Pd2Ti (I4/mmm, No. 139), Cu_Ti center, site fraction 1/9; r2SCAN+SOC; substitutional energy 1.7 eV